Calculations on the reaction Al-N + HBr → Al-Br + H-N of one molecule with one Al-N bond in glassy AlN (one scissile bond of 1.84 Å chosen for a low-energy transition state and product, 4 N around the attacked Al, 3 Al around the leaving N at 104° and 120° to the scissile bond) with r2SCAN+rVV10 (remark: a learned potential made the glass; the molecule falls apart with no barrier; the attacked bond doesn't fully break) yield a computed Γ-point band gap of the product supercell of 2.83 eV.

With r2SCAN+rVV10, we obtain for tetrakis(dimethylamido)hafnium adsorbed on a full inhibitor layer of pyridine (bound by pyridine → C5H4N* + H*; 3.8 per nm²) on bare C54-phase TiSi2(001) (1.57 nm² of surface per supercell) (remark: not checked against measurements; the slab has a lower form) a molecular adsorption energy (negative if bound) of -0.74 eV.

Calculations on L10 ZnPt (space group No. 123) with RPBE//rev-vdW-DF2 (remark: not checked against measurements) yield a free energy of formation at 200 °C from harmonic phonons of -0.535 eV atom⁻¹, a free energy of formation at 300 °C from harmonic phonons of -0.531 eV atom⁻¹ and a free energy of formation at 400 °C from harmonic phonons of -0.527 eV atom⁻¹.

Calculations on wurtzite GaN with Sr on 25% of the cation sites and Hf on 25% of the cation sites (stress-free, one quasi-random Ga24Sr12Hf12N48 cell, single domain) with HSE06 hybrid DFT (remark: not checked against measurements) yield a stress-form piezoelectric constant (e33) of 1.52 C/m², a stress-form piezoelectric constant (e31) of -0.41 C/m², a stress-form piezoelectric constant (e15) of -0.25 C/m² and an e31,f piezoelectric coefficient of a substrate-clamped film of -1.28 C/m².